Within r2SCAN+rVV10 on rescaled PBEsol geometries, the solute Cu on the (111) surface of cobalt (Co) (Fm-3m) (unreconstructed stepped (332) surface, 11.3 Å wide terraces, close-packed B steps with triangular microfacets, one step-edge Co replaced by Cu every 7.3 Å along the edge) is found to have an atomic magnetic moment of copper of 0.0 Bohr magnetons.